We ran vdW-DF3-opt1 on the (001) surface of ε1-Cu3Ge (Pmmn) (13.5 Å film) (remark: doubtful: it includes the strain energy of another functional's geometry) and found that its γ_surf is 1.18 J/m².

When a (001)-oriented slab of Ir₂RhAl₈ (film thickness ~11 Å, plane indexed on the ordered lattice, Pt replacing the outermost Al atoms) is calculated with HSEsol, the N(E) within ~0.2 eV of EF is 0.358 states/eV per atom.

We ran DFT (PBEsol) on Ba4TiCoO8 (Cmmm) (remark: doubtful: the average over energy may be far from the value at the Fermi level itself, and can even change the other way) and found that its N(E) within ~0.4 eV of EF is 0.319 states/eV per atom.

We ran r²SCAN+D3(BJ)-ATM on ScCuB (Cmcm) and found that its cell volume per atom is 12.3 Å³ per atom.

When the (010) surface of TaNbMo2 (Cmm2) (6.9 Å film) is calculated with rev-vdW-DF2 (remark: doubtful: it includes the strain energy of another functional's geometry), the γ_surf is 2.87 J/m².

We ran HSE06 hybrid DFT on CsMnF₄ (P4/n, no. 85) and found that its unit-cell parameter a is 8.042 angstrom and its c-axis length is 6.409 angstrom. In the lab, it shows a = 7.944 Å (tetragonal, 298 K, X-ray diffraction).

We ran DD-PBE0 on RbSO₂H (C2/m, no. 12) and found that its calculated widest band gap in the vicinity of the Fermi level is 6.702 eV and its calculated HOMO-LUMO energy gap ΔEHL is 6.702 eV.

When neutral magnesium on the zirconium site (12-fold site) in MgZr₆Bi₂ (P31m, no. 157) (27-atom supercell, referenced to the pure elements) is calculated with TM (remark: doubtful: it includes the strain energy of another functional's geometry), the defect formation energy is 0.38 eV.